First-principles data

CoNiAs (cobalt nickel arsenide) (F$\bar{4}$3m, #216), (1 1 0) face, 3.8 Å film; PBEsol; surface energy 1.57 J/m²
Rh3Pt (I4/mmm), (100) surface, 9.5 Å film; HSE06 (remark: doubtful: it includes the strain energy of another functional's geometry); surface energy 2.53 J/m²
Ni6GeTe2 (I4mm), (100) surface, 5.5 Å film; PBEsol; surface energy 1.35 J/m²
Pd-Ni compound PdNi$_{3}$ (C2/m, #12), (0 1 0) face, 6.4 Å film; PET-OMat-S (machine-learned potential); surface energy 2.01 J/m²
Nb-V-Ga compound Nb$_{4}$VGa$_{3}$ (I4/mcm, #140), (1 0 1) face, 8.9 Å film; SevenNet-0 (machine-learned potential); surface energy 2.05 J/m²
Fe2CoPt3 (Cmmm), (010) surface, 11.4 Å film; EAM (force field); surface energy 2.63 J/m²
Ba$_{2}$InPbP (barium indium lead phosphide) (P2$_{1}$/m, #11), (0 1 0) face, 7.1 Å film; PET-MAD-S 1.6 (machine-learned potential); surface energy 0.63 J/m²
Zr-Ru-Rh compound Zr$_{4}$RuRh (P4/mmm, #123), (1 0 1) face, 12.5 Å film; r2SCAN; surface energy 2.04 J/m²
Sc$_{2}$Fe$_{2}$CSn$_{2}$(0 1 0) surface (C2/m, #12), 6.7 Å film; vdW-DF (remark: doubtful: it includes the strain energy of another functional's geometry); surface energy 1.36 J/m²
CoAl3 (P63/mmc), (0001) surface, 11.2 Å film; PET-OMat-S (machine-learned potential); surface energy 1.29 J/m²
Y-Au-Sn compound Y$_{6}$Au$_{5}$Sn (Cmmm, #65), (0 1 0) face, 7.6 Å film; r²SCAN+D3(BJ); surface energy 1.28 J/m²
Ti-Bi compound Ti$_{2}$Bi (I4/mmm, #139), (1 0 0) face, 10.2 Å film; BEEF-vdW (remark: doubtful: it includes the strain energy of another functional's geometry); surface energy 1.31 J/m²
Ti-Co-Au compound Ti$_{3}$Co$_{2}$Au$_{3}$ (P$\bar{6}$2m, #189), (10$\bar{1}$0) face, 17.6 Å film; EAM (force field); surface energy 1.51 J/m²
AuCu2NiSn2 (C2/m), (100) surface, 13.0 Å film; WC (remark: doubtful: it includes the strain energy of another functional's geometry); surface energy 1.06 J/m²
YNiGe$_{3}$ (yttrium nickel germanide) (Cmmm, #65), (1 0 0) face, 6.1 Å film; PET-OMAD-S (machine-learned potential); surface energy 1.26 J/m²
Ti$_{8}$ZnSb$_{2}$ (titanium zinc antimonide) (C2/m, #12), (0 0 1) face, 12.7 Å film; PBEsol; surface energy 1.57 J/m²
Ba-Au-In-Sn compound BaAu$_{2}$InSn (I$\bar{4}$m2, #119), (1 0 0) face, 6.9 Å film; LDA (remark: doubtful: it includes the strain energy of another functional's geometry); surface energy 0.84 J/m²
In3P2As (Pmn21), (100) surface, 8.4 Å film; r²SCAN+D4+SOC (remark: doubtful: it includes the strain energy of another functional's geometry); surface energy 0.74 J/m²
HfTi2AlN (Cmcm), (110) surface, 6.0 Å film; r2SCAN; surface energy 2.41 J/m²
Mo-Ru compound Mo$_{2}$Ru$_{5}$ (R$\bar{3}$m, #166), (10$\bar{1}$1) face, 9.3 Å film; optB88-vdW (remark: doubtful: it includes the strain energy of another functional's geometry); surface energy 2.79 J/m²
triuranium silicide (U$_{3}$Si) (I4/mcm, #140), (1 0 1) face, 4.8 Å film; LDA (remark: doubtful: it includes the strain energy of another functional's geometry); surface energy 1.95 J/m²
Ba$_{2}$Cu$_{3}$O$_{5}$ (barium copper oxide) (Immm, #71), (0 1 0) face, 7.9 Å film; PBEsol; surface energy 0.78 J/m²
Pt-Cu-Al compound Pt$_{4}$Cu$_{5}$Al (P$\bar{1}$, #2), (0 0 1) face, 11.5 Å film; r²SCAN+SOC (remark: doubtful: it includes the strain energy of another functional's geometry); surface energy 1.93 J/m²
Y$_{2}$ScIn$_{3}$Se$_{6}$ (yttrium scandium indium selenide) (C2/m, #12), (0 1 0) face, 12.0 Å film; HSE06; surface energy 0.59 J/m²